First-principles data

[DFT (PBEsol)] Sn2CuIn [P4/mmm]: density of states within about 0.2 eV of the Fermi level = 0.433 states/eV per atom, mean Fermi velocity = 10.65 10⁵ m/s, shear modulus (Hill average) = 5.06 GPa, Young's modulus (Hill average) = 14.77 GPa, elastic constant C11 = 67.45 GPa, elastic constant C12 = 65.87 GPa
[hybrid DFT (HSE06)] NiCu5Sn2 [Amm2]: density of states within about 0.2 eV of the Fermi level = 0.270 states/eV per atom
[AM05] Ni2AuIn [P4/mmm] (remark: doubtful): density of states within about 0.2 eV of the Fermi level = 0.346 states/eV per atom, mean Fermi velocity = 3.501 10⁵ m/s
[r2SCAN+rVV10] Fe1 V3 [Pm-3n, cubic], -1.5% biaxial strain in the (001) plane: density of states within about 0.2 eV of the Fermi level = 0.741 states/eV per atom, energy relative to the unstrained cell = 8.747 meV/atom, mean in-plane stress, positive in tension = -7.899 GPa